Simulation summary

(110) Ni<sub>3</sub>CuAl<sub>2</sub> surface (P4/mmm), film 8.2 angstroms in thickness | r2SCAN | work function φ: 4.8 eV